Calculated properties

When MgCl2/W0.25Mo0.75Se2 bilayer is calculated with r²SCAN+rVV10 with HSE06 band edges (remark: this method failed a lab check: barrier for holes), the Ev(bottom layer) - Ev(top layer) is 3.69 eV.

We ran r²SCAN+rVV10 with HSE06 band edges on MoSSe on HfSe2 (remark: this method failed a lab check: barrier for holes) and found that its Ev(bottom layer) - Ev(top layer) is -0.269 eV.

When ZrSe3 on PbI2 is calculated with r²SCAN+rVV10 with HSE06 band edges (remark: this method failed a lab check: barrier for holes), the Ev(bottom layer) - Ev(top layer) is -1.01 eV.

We ran r²SCAN+rVV10 with HSE06 band edges on ZrSe3/phosphorene bilayer (remark: this method failed a lab check: barrier for holes) and found that its Ev(bottom layer) - Ev(top layer) is 0.452 eV.

We ran r²SCAN+rVV10 with HSE06 band edges on W0.75Mo0.25Se2/PtTeS bilayer (remark: unreliable, as it has next to no gap; this method failed a lab check: barrier for holes) and found that its Ev(bottom layer) - Ev(top layer) is -0.990 eV.

When Mo0.5W0.5S2 on PtSeTe is calculated with r²SCAN+rVV10 with HSE06 band edges (remark: this method failed a lab check: barrier for holes), the Ev(bottom layer) - Ev(top layer) is 1.15 eV.

We ran r²SCAN+rVV10 with HSE06 band edges on Ca(OH)2/SnS bilayer (remark: this method failed a lab check: barrier for holes) and found that its Ev(bottom layer) - Ev(top layer) is 1.19 eV.

When InOCl/PtTe2 bilayer is calculated with r²SCAN+rVV10 with HSE06 band edges (remark: this method failed a lab check: barrier for holes), the Ev(bottom layer) - Ev(top layer) is 4.02 eV.